Task: estimate the RPA@r²SCAN result for monoclinic Ga<sub>2</sub>B<sub>2</sub>N<sub>2</sub>SbAs in Cm, monoclinic.
Answer: mixing energy relative to GaBNSb and GaBNAs in the P3m1 structure 21.20 meV/atom